Computed values

compound & symmetry & case & functional & remark & surface energy per unit area [J m-2] \\
\hline
orthorhombic BTaW & Cmcm, #63 & (041)-oriented surface & r2SCAN & - & 3.70 \\
trigonal CaSe$_{5}$Zn$_{4}$ & P3m1, #156 & (11$\bar{2}$0)-oriented surface & r2SCAN & - & 0.33 \\
La3AlS6 & Cmc21 & (021) surface & r2SCAN+rVV10 & - & 0.75 \\
tetragonal ordered Cd$_{0.75}$Zn$_{0.25}$S & I$\bar{4}$2m, #121 & (110)-oriented surface & r2SCAN & - & 0.48 \\
TlMn2Cl6 & P-31m & (10-11) surface & r2SCAN+U+rVV10 & perhaps lowered by a distortion & 0.36 \\
Zr4FePt & I422 & (112) surface & r2SCAN & - & 1.92 \\
hexagonal GeSb4Te7 & P-3m1 & (0001) surface & r2SCAN+D4 & - & 0.13 \\
orthorhombic lead aluminate & Ama2, #40 & (100)-oriented surface & r2SCAN & - & 1.06 \\
As2O5 & P41212 & (201) surface & r2SCAN+rVV10 & - & 0.98 \\
orthorhombic P$_{6}$Sn$_{2}$Sr$_{5}$ & Pbam, #55 & (100)-oriented surface, alternative termination & r2SCAN+rVV10 & may be polar & 0.82 \\
cubic BNa$_{2}$Pd$_{6}$ & Fm$\bar{3}$m, #225 & (111)-oriented surface & r2SCAN & - & 1.13 \\
monoclinic iron monogermanide & - & (201)-oriented surface & r2SCAN & - & 1.33 \\